{"formula": "Cu2MgCl4", "sg": "P-42m", "xc": "PET-OMAD-S (machine-learned potential)", "energy of formation [eV/atom]": -1.0}
{"formula": "CuPt-ordered InGaP2", "case": "+3% biaxial strain in the (10-10) plane, other dimensions held", "xc": "HSE06", "calculated band gap [eV]": 1.1, "measured": "unstrained Ga0.5In0.5P (CuPt-ordered, R3m): band gap 1.85 eV (298 K, ordered alloy, smallest gap observed)"}
{"formula": "BaCuZnIn", "sg": "R3m", "xc": "SevenNet-0 (machine-learned potential)", "elastic constant C44 [GPa]": 11.26, "Poisson's ratio (Hill average)": 0.379, "longitudinal speed of sound in a polycrystal [km/s]": 2.892, "transverse speed of sound in a polycrystal [km/s]": 1.278, "elastic Debye temperature [K]": 143.9}
{"formula": "InGeSbS", "sg": "P3m1", "xc": "rev-vdW-DF2", "energy of formation [eV/atom]": -0.2}
{"formula": "Rb5CuO2Te", "sg": "P4/mmm", "xc": "SevenNet-l3i5 (machine-learned potential)", "elastic constant C44 [GPa]": 5.47, "Poisson's ratio (Hill average)": 0.316, "longitudinal speed of sound in a polycrystal [km/s]": 2.848, "transverse speed of sound in a polycrystal [km/s]": 1.476, "elastic Debye temperature [K]": 152.3}
{"formula": "In3GaTe2Se2", "sg": "R3m", "case": "+2.25% shear strain between [1-100] and [11-20]", "xc": "HSE06+D3(BJ)", "calculated smallest direct gap [eV]": 0.523, "energy relative to the unstrained cell [meV/atom]": 1.157, "shear stress [GPa]": 0.560}
{"formula": "YCu4Zn2", "sg": "I4/mmm", "xc": "SevenNet-0 (machine-learned potential)", "shear modulus (Hill average) [GPa]": 27.07, "Young's modulus (Hill average) [GPa]": 74.71, "elastic constant C11 [GPa]": 136.6, "elastic constant C12 [GPa]": 88.96, "elastic constant C13 [GPa]": 72.49, "elastic constant C33 [GPa]": 197.9}
{"formula": "Ag2ZnGeTe4", "sg": "I-42m", "xc": "PBEsol", "density of states within about 0.2 eV of the Fermi level [states/eV per atom]": 0.131, "shear modulus (Hill average) [GPa]": 15.57, "Young's modulus (Hill average) [GPa]": 42.24, "elastic constant C11 [GPa]": 60.72, "elastic constant C12 [GPa]": 40.86, "elastic constant C13 [GPa]": 43.21}
{"formula": "Pb2SiGe3", "sg": "Cm", "case": "at 4 GPa", "xc": "r²SCAN", "longest distance from Ge to its first shell of neighbours [Å]": 2.683, "change in volume [%]": -6.451}
{"formula": "Cd2MgS2Te", "sg": "P3m1", "xc": "TPSSh", "calculated smallest direct gap [eV]": 0.927}
{"formula": "Ta4CN", "sg": "I-4m2", "xc": "PBEsol", "volume [Å³/atom]": 13}
{"formula": "SrPtH2", "sg": "R-3m", "xc": "r²SCAN", "hole mass (harmonic mean over directions) [m_e]": 0.521}